Calculated properties

DFT-PBE gives the (11-20) surface of InGaPSb [P3m1] (8.4 Å film) an ionization energy of 4.71 eV.
DFT (LDA) predicts that a 2D slab of monoclinic Bi2InSbTe6 [#8] (layer count 1) (remark: doubtful) has an ionization energy of 5.43 eV.
PBE+D3(BJ) gives rhombohedral Al2AsBi(11-20) surface [#160] (slab thickness = 8.5 Å) an ionization energy of 4.66 eV.
HSE06@PBE gives rutile-type silica(001) surface (slab thickness = 6.7 Å) an ionization energy of 8.24 eV. Measurements on SiO2 (amorphous) find an ionisation energy of 9.4 eV.